transition-state theory on HSE06-D3(BJ)//r2SCAN+rVV10 gives the reaction O-SiHMe(OEt)* + O3 → O-SiH(OEt)(OOOMe)* (oxidant's insertion; following O-H* + SiHMe(OEt)2 → O-SiHMe(OEt)* + EtOH; the grafted Si is bonded to one O of the surface) on α-cristobalite SiO2(101) terminated by 4.9 non-geminal single silanol groups per nm² (periodic surface cell, 1.63 nm²) (remark: not checked against measurements; a lower path may exist; one determinant describes ozone poorly) a lg(k/s⁻¹), adsorbed state → TS, at 300 °C of 2.2.